formula & space group & system & method & remark & result \\
\hline
Al3CoNi & No. 156 & on the lattice of Al3NiPt & DFT-HSE06 & - & mean density of states in a window of roughly ±0.2 eV centred on EF 0.423 states/eV per atom; shear modulus (VRH average) 67.39 GPa; Young's modulus E in the Hill approximation 162.7 GPa; c11 176.9 GPa; c12 50.97 GPa; c13 45.55 GPa \\
Ta5C3P2 & No. 166 & +1.5% uniaxial strain along [0001] & DFT-r2SCAN & - & mean density of states in a window of roughly ±0.2 eV centred on EF 0.252 states/eV per atom; ΔE vs. the undeformed cell 2.936 meV/atom; σ (uniaxial, tension positive) 4.850 GPa \\
FeIn4 & Im-3m & - & DFT-PBEsol & doubtful & mean density of states in a window of roughly ±0.2 eV centred on EF 0.390 states/eV per atom \\
UCoGa5 & P4/mmm & - & PBEsol+SOC & - & mean density of states in a window of roughly ±0.2 eV centred on EF 0.825 states/eV per atom \\
Mo3Ga4 & Immm & - & DFT-PBEsol & - & mean density of states in a window of roughly ±0.2 eV centred on EF 0.528 states/eV per atom \\
NaCl-type gallium(II) telluride & - & +1% uniaxial strain along [110] & LAK & - & mean density of states in a window of roughly ±0.2 eV centred on EF 0.424 states/eV per atom; Fermi-surface average of vF 10.74 10⁵ m/s; ΔE vs. the undeformed cell 0.426 meV/atom; σ (uniaxial, tension positive) 0.653 GPa \\
TaSn2S6 & No. 148 & +2.25% shear strain between [11-20] and [0001] & DFT-r2SCAN & - & mean density of states in a window of roughly ±0.2 eV centred on EF 0.222 states/eV per atom \\
TaCo4Al5 & No. 123 & +1% biaxial strain in the (001) plane, other dimensions held & r2SCAN+rVV10 & - & mean density of states in a window of roughly ±0.2 eV centred on EF 0.425 states/eV per atom; ΔE vs. the undeformed cell 3.484 meV/atom; mean biaxial stress (tension positive) 4.372 GPa \\
Pd6CuAu & No. 10 & - & PBEsol+SOC & - & mean density of states in a window of roughly ±0.2 eV centred on EF 1.487 states/eV per atom \\
VFe5Al4 & P4/mmm & - & DFT-PBEsol & - & mean density of states in a window of roughly ±0.2 eV centred on EF 0.797 states/eV per atom; spin polarization near EF -60.43 %; highest spin magnetic moment among all atomic sites 0.681 μ_B; E_MAE (easy axis > 0) -0.010 meV/atom; magnetocrystalline anisotropy energy per unit volume (positive values favor an easy axis) -0.137 MJ/m³; local orbital moment on the most magnetic species 0.022 μ_B \\
Ga3N2As & No. 119 & - & DFT-r2SCAN & - & mean density of states in a window of roughly ±0.2 eV centred on EF 0.073 states/eV per atom; shear modulus (VRH average) 69.75 GPa; Young's modulus E in the Hill approximation 178.2 GPa; c11 240.5 GPa; c12 67.93 GPa; c13 103.9 GPa \\
SrNiPb2 & No. 63 & at 1.5 GPa & vdW-DF-cx & - & mean density of states in a window of roughly ±0.2 eV centred on EF 0.592 states/eV per atom \\
ZrMnPd6 & P4/mmm & on the lattice of TaMnPd6 & PBEsol+SOC & - & mean density of states in a window of roughly ±0.2 eV centred on EF 0.568 states/eV per atom; highest spin magnetic moment among all atomic sites 3.809 μ_B; maximum absolute local orbital moment 0.009 μ_B \\
KRuO3 & No. 148 & - & MN15-L & - & mean density of states in a window of roughly ±0.2 eV centred on EF 0.478 states/eV per atom \\
Ta5Rh & No. 65 & - & BEEF-vdW & - & mean density of states in a window of roughly ±0.2 eV centred on EF 0.770 states/eV per atom \\
ScPtAu2 & No. 123 & on the lattice of ScPtPd2 & DFT-r2SCAN & - & mean density of states in a window of roughly ±0.2 eV centred on EF 0.753 states/eV per atom; Fermi-surface average of vF 3.195 10⁵ m/s \\